Computed values

| compound | symmetry | theory | result |
|---|---|---|---|
| Mo2TaNbAs6 | Cm | r²SCAN | mean separation ⟨d⟩ between niobium and its 6 closest neighbors 2.612 Å; mean separation ⟨d⟩ between tantalum and its 6 closest neighbors 2.603 Å |
| ZrNb3Ti2Ge4 | Amm2 | r²SCAN | mean separation ⟨d⟩ between niobium and its 6 closest neighbors 2.704 Å |
| Y5Nb2O12 | C2/m | r²SCAN | mean separation ⟨d⟩ between niobium and its 6 closest neighbors 2.018 Å |
| NbVW2Ti4C8 | C2/m | r²SCAN | mean separation ⟨d⟩ between niobium and its 6 closest neighbors 2.190 Å; mean separation ⟨d⟩ between vanadium and its 6 closest neighbors 2.142 Å |
| TaNbAgF12 | P1 | r2SCAN+D3(BJ) | mean separation ⟨d⟩ between niobium and its 6 closest neighbors 1.917 Å |
| Sc2TaNbO8 | Immm | GGA-PBEsol | mean separation ⟨d⟩ between niobium and its 6 closest neighbors 1.994 Å |
| Ti2TaNbSe8 | Cm | GGA-PBEsol | mean separation ⟨d⟩ between niobium and its 6 closest neighbors 2.561 Å; mean separation ⟨d⟩ between tantalum and its 6 closest neighbors 2.551 Å |
| NbNO | C2/m | r²SCAN | mean separation ⟨d⟩ between niobium and its 6 closest neighbors 2.064 Å |
| Nb2SnTe6 | C2/m | r2SCAN+rVV10 | mean separation ⟨d⟩ between niobium and its 6 closest neighbors 2.815 Å |
| HfNb2WC4 | Cm | r²SCAN | mean separation ⟨d⟩ between niobium and its 6 closest neighbors 2.244 Å |
| YScNb2O8 | P2 | r²SCAN | mean separation ⟨d⟩ between niobium and its 6 closest neighbors 2.016 Å |
| TaNb3Se3S3 | Pm | r²SCAN | mean separation ⟨d⟩ between niobium and its 6 closest neighbors 2.612 Å; mean separation ⟨d⟩ between tantalum and its 6 closest neighbors 2.580 Å |
| Hf4Nb3C7 | C2/m | r²SCAN | mean separation ⟨d⟩ between niobium and its 6 closest neighbors 2.261 Å |
| Sr4NbSb3O14 | Cm | r²SCAN | mean separation ⟨d⟩ between niobium and its 6 closest neighbors 1.997 Å; mean separation ⟨d⟩ between antimony and its 6 closest neighbors 1.996 Å |
| Ta3NbSn2O12 | P1 | HSE | mean separation ⟨d⟩ between niobium and its 6 closest neighbors 2.008 Å |
| NbV2S6 | Cm | r2SCAN+D3(BJ) | mean separation ⟨d⟩ between niobium and its 6 closest neighbors 2.446 Å; mean separation ⟨d⟩ between vanadium and its 6 closest neighbors 2.376 Å |
| Y5TaNbO12 | C2 | r²SCAN | mean separation ⟨d⟩ between niobium and its 6 closest neighbors 2.026 Å; mean separation ⟨d⟩ between tantalum and its 6 closest neighbors 2.010 Å |
| Hf6ZrNbN8 | C2 | r²SCAN | mean separation ⟨d⟩ between niobium and its 6 closest neighbors 2.318 Å; mean separation ⟨d⟩ between zirconium and its 6 closest neighbors 2.300 Å |
| Sr4TaNb3O14 | Amm2 | r²SCAN | mean separation ⟨d⟩ between niobium and its 6 closest neighbors 2.003 Å |